{"compound": "TiNbIn2", "space_group": "P4/mmm", "method": "PBEsol", "volume [Å³ per atom]": 18.6}
{"compound": "InAlPSb", "space_group": "P21/m", "method": "PBEsol", "lattice constant a [Å]": 3.667, "lattice constant b [Å]": 4.956, "lattice constant c [Å]": 9.739, "density [g/cm³]": 5.534, "mean distance to the nearest neighbour [Å]": 2.588, "β of the conventional cell [°]": 92.98}
{"compound": "Ir3Si2Al", "space_group": "P4/mmm", "method": "PBEsol", "volume [Å³ per atom]": 13.3}
{"compound": "RuCu2Al2", "space_group": "Cm", "method": "HSE06", "volume [Å³ per atom]": 13.1}
{"compound": "TaTi2W3", "space_group": "P4/mmm", "method": "PET-OMat-S (machine-learned potential)", "volume [Å³ per atom]": 16.4}
{"compound": "Cu2ZnBr4", "space_group": "I-42m", "method": "PBEsol", "remark": "doubtful", "static dielectric constant": 6.8}
{"compound": "wolframite-type scandium tantalate", "method": "r²SCAN", "volume [Å³ per atom]": 11.6}
{"compound": "BaMnGe", "space_group": "P4/nmm", "method": "PBEsol", "magnetic moment [μB per atom]": 0.76}